{"formula": "Mo/o-Hf₀.₅Zr₀.₅O₂/Mo stack in short circuit ((001)-oriented Pca2_1 film, (110)-oriented metal)", "case": "8 cation planes thick, ordered alloy, bcc Mo strained to fit the film, abrupt single-domain model, polarization counted from cubic fluorite, polarized from bottom to top, with one added H atom between cation planes 7 and 8 from the bottom, one per 79 Å², neutral cell", "xc": "PBEsol with a finer k-mesh on r2SCAN+rVV10 geometries", "remark": "not checked against measurements", "formation energy of the added H (relative to H2 at 0 K, uncorrected) [eV]": 0.06}